We ran r²SCAN+D3(BJ) on the neutral V_Bi defect (5-fold site) in BiCl (No. 12) (simulation box of 24 atoms) and found that its mean outward shift of the defect site's first shell of neighbours is 0.001 Å and its largest shift of a host atom is 0.846 Å.